Calculated properties

r²SCAN run on Si in Fd-3m, #227, substitutional V on the Si site at a perfect screw dislocation, Burgers vector 1/2⟨110⟩, line along ⟨110⟩, core structure: glide set, reconstructed with a double period, one defect per 15.4 Å of line finished: distance from V to its nearest atom (in the bulk, charge -1) = 2.43 Å, Löwdin charge of V (in the bulk, charge -1) = 0.72 e, Hirshfeld moment of V (in the bulk, charge -1) = 1.90 μB